First-principles data

With r2SCAN, we obtain for a (010) slab of LaRu2RhB2 (Cmmm) (terminated by B over 2 Ru) a work function φ of 5.43 eV.

Calculations on a (100) slab of TmNi4Au (F-43m) (terminated by half a plane of Au over 2 Ni) with r2SCAN yield a work function φ of 4.71 eV.

Calculations on the (101) surface of ZrAl3-type Pd3In (I4/mmm) (ending in Pd over Pd, Pd and In) with r2SCAN yield a work function φ of 4.62 eV.

With r2SCAN+rVV10, we obtain for a (100) slab of Cu2CdIn2Se5 (Cm) (terminated by CuSe over Se) a work function φ of 5.52 eV.

With r2SCAN, we obtain for the (10-10) surface of La3IrAl3Si2 (P-62m) (ending in La over Si) a work function φ of 2.57 eV.

With r2SCAN, we obtain for a (110) slab of V6PtGa (Pm-3) (terminated by 2 V over PtGa) a work function φ of 3.64 eV.

With r2SCAN, we obtain for a (001) slab of Ho2Ni2In (Cmmm) (terminated by 2 Ho over Ni2In) a work function φ of 3.19 eV.

With r2SCAN, we obtain for a (0001) slab of L11 PtAg (R-3m) (terminated by Pt over Ag) a work function φ of 5.86 eV.

Calculations on the (100) surface of La4Mg7Ge6 (C2/m) (ending in half a plane of Mg over Mg and Mg) with r2SCAN yield a work function φ of 3.15 eV.

Calculations on the (10-10) surface of hcp Mg (P63/mmc) (ending in Mg over Mg) with r2SCAN yield a work function φ of 3.68 eV. In experiments on Mg (P63/mmc), the work function is 3.7 eV (approximate value).

With r2SCAN, we obtain for a (100) slab of CsNi2F6 (Fd-3m) (terminated by CsF2 (out of CsF4) over F) a work function φ of 5.73 eV.

With r2SCAN, we obtain for a (11-21) slab of Zr3Pd2PtIn3 (P-62m) (terminated by half a plane of Pt over In) a work function φ of 4.33 eV.